Simulation summary

rSCAN gives C$_{2}$GeTa$_{4}$Zn in P$\bar{6}$m2, No. 187 (lattice fixed to that of V$_{4}$ZnGeC$_{2}$) a DOS within ~0.2 eV of E$_{F}$ of 0.418 states/eV per atom.
r2SCAN gives N$_{3}$Ti$_{2}$Y in I4/mmm, No. 139 a DOS within ~0.2 eV of E$_{F}$ of 0.403 states/eV per atom.
HISS gives HfPtS$_{2}$ in R$\bar{3}$m, No. 166 a DOS within ~0.2 eV of E$_{F}$ of 0.310 states/eV per atom and a mean Fermi velocity ⟨v$_{F}$⟩ of 3.567 10⁵ m/s.
AM05 predicts that Cu$_{2}$GdIn in Fm$\bar{3}$m, No. 225 has a DOS within ~0.2 eV of E$_{F}$ of 0.382 states/eV per atom, a mean Fermi velocity ⟨v$_{F}$⟩ of 6.094 10⁵ m/s, a spin polarisation near the Fermi level of -20.67 % and a largest atomic spin magnetic moment of 6.943 Bohr magnetons.